Calculated properties

| crystal | space group | theory | result |
|---|---|---|---|
| Y₅Al₃C₄ | P4/mbm | r²SCAN | dimensionless electron–phonon coupling (EPC) strength λ 0.44; share of the total EPC constant due to the three lowest-frequency phonon branches 6 %; superconducting transition temperature 0.92 K; anisotropic Tc 1.2 K; superconducting transition temperature from the McMillan formula 1.1 K; Tc^AD 1.1 K |
| titanium monosilicide | Cmcm | r²SCAN | dimensionless electron–phonon coupling (EPC) strength λ 0.16; share of the total EPC constant due to the three lowest-frequency phonon branches 38 %; superconducting transition temperature 0.00 K; anisotropic Tc 0.00 K; phonon-enhanced Sommerfeld coefficient 1.6 mJ/(K² mol of formula units); total DOS at the Fermi level (both spins) 0.30 per eV per atom |
| Zr₄BN | Imma | r²SCAN | dimensionless electron–phonon coupling (EPC) strength λ 0.20; share of the total EPC constant due to the three lowest-frequency phonon branches 15 %; superconducting transition temperature 0.00 K; anisotropic Tc 0.00 K; phonon-enhanced Sommerfeld coefficient 5.8 mJ/(K² mol of formula units); total DOS at the Fermi level (both spins) 0.34 per eV per atom |
| YScZn2Sn2 | P63/mmc | PBEsol + spin-orbit coupling | dimensionless electron–phonon coupling (EPC) strength λ 0.12; share of the total EPC constant due to the three lowest-frequency phonon branches 13 %; superconducting transition temperature 0.00 K; anisotropic Tc 0.00 K; phonon-enhanced Sommerfeld coefficient 2.9 mJ/(K² mol of formula units); total DOS at the Fermi level (both spins) 0.18 per eV per atom |
| BaCu | P6₃/mmc | r²SCAN | dimensionless electron–phonon coupling (EPC) strength λ 0.18; share of the total EPC constant due to the three lowest-frequency phonon branches 17 %; superconducting transition temperature 0.00 K; anisotropic Tc 0.00 K; phonon-enhanced Sommerfeld coefficient 2.4 mJ/(K² mol of formula units); total DOS at the Fermi level (both spins) 0.43 per eV per atom |
| dyscrasite (Ag₃Sb) | Pmm2 | PBEsol + spin-orbit coupling | dimensionless electron–phonon coupling (EPC) strength λ 0.62; share of the total EPC constant due to the three lowest-frequency phonon branches 59 %; superconducting transition temperature 1.1 K; anisotropic Tc 1.2 K; superconducting transition temperature from the McMillan formula 1.3 K; Tc^AD 1.3 K |
| Sc3As2Se | Immm | r²SCAN | dimensionless electron–phonon coupling (EPC) strength λ 0.21; share of the total EPC constant due to the three lowest-frequency phonon branches 11 %; superconducting transition temperature 0.00 K; anisotropic Tc 0.00 K; phonon-enhanced Sommerfeld coefficient 5.2 mJ/(K² mol of formula units); total DOS at the Fermi level (both spins) 0.30 per eV per atom |
| PaPt₃ | P6₃/mmc | PBEsol + spin-orbit coupling | dimensionless electron–phonon coupling (EPC) strength λ 0.30; share of the total EPC constant due to the three lowest-frequency phonon branches 26 %; superconducting transition temperature 0.00 K; anisotropic Tc 0.00 K; phonon-enhanced Sommerfeld coefficient 6.1 mJ/(K² mol of formula units); total DOS at the Fermi level (both spins) 0.50 per eV per atom |
| Pt₇Sb | Fm3̄m | r²SCAN | dimensionless electron–phonon coupling (EPC) strength λ 0.68; share of the total EPC constant due to the three lowest-frequency phonon branches 42 %; superconducting transition temperature 1.7 K; anisotropic Tc 2.1 K; superconducting transition temperature from the McMillan formula 2.0 K; Tc^AD 2.0 K |
| Zr₄InSnC₂ | P6̄m2 | r²SCAN | dimensionless electron–phonon coupling (EPC) strength λ 0.28; share of the total EPC constant due to the three lowest-frequency phonon branches 25 %; superconducting transition temperature 0.00 K; anisotropic Tc 0.00 K; phonon-enhanced Sommerfeld coefficient 7.6 mJ/(K² mol of formula units); total DOS at the Fermi level (both spins) 0.31 per eV per atom |
| Ta₄NbRh | Cmmm | r²SCAN | dimensionless electron–phonon coupling (EPC) strength λ 0.27; share of the total EPC constant due to the three lowest-frequency phonon branches 20 %; superconducting transition temperature 0.00 K; anisotropic Tc 0.00 K; phonon-enhanced Sommerfeld coefficient 9.0 mJ/(K² mol of formula units); total DOS at the Fermi level (both spins) 0.50 per eV per atom |
| BaMg₂ | P6₃/mmc | r²SCAN | dimensionless electron–phonon coupling (EPC) strength λ 0.41; share of the total EPC constant due to the three lowest-frequency phonon branches 21 %; superconducting transition temperature 0.21 K; anisotropic Tc 0.23 K; superconducting transition temperature from the McMillan formula 0.26 K; Tc^AD 0.26 K |
| La₂Mg₄RhAg | Amm2 | r²SCAN | dimensionless electron–phonon coupling (EPC) strength λ 0.36; share of the total EPC constant due to the three lowest-frequency phonon branches 35 %; superconducting transition temperature 0.00 K; anisotropic Tc 0.00 K; phonon-enhanced Sommerfeld coefficient 13 mJ/(K² mol of formula units); total DOS at the Fermi level (both spins) 0.52 per eV per atom |
| ScIr₂In | P4/mmm | r²SCAN | dimensionless electron–phonon coupling (EPC) strength λ 0.10; share of the total EPC constant due to the three lowest-frequency phonon branches 54 %; superconducting transition temperature 0.00 K; anisotropic Tc 0.00 K; phonon-enhanced Sommerfeld coefficient 2.0 mJ/(K² mol of formula units); total DOS at the Fermi level (both spins) 0.19 per eV per atom |
| Ir2Si | Pnma | r²SCAN | dimensionless electron–phonon coupling (EPC) strength λ 0.47; share of the total EPC constant due to the three lowest-frequency phonon branches 15 %; superconducting transition temperature 0.82 K; anisotropic Tc 0.92 K; superconducting transition temperature from the McMillan formula 0.92 K; Tc^AD 0.93 K |
| MgTiRh | P4/nmm | r²SCAN | dimensionless electron–phonon coupling (EPC) strength λ 0.29; share of the total EPC constant due to the three lowest-frequency phonon branches 22 %; superconducting transition temperature 0.00 K; anisotropic Tc 0.00 K; phonon-enhanced Sommerfeld coefficient 4.7 mJ/(K² mol of formula units); total DOS at the Fermi level (both spins) 0.51 per eV per atom |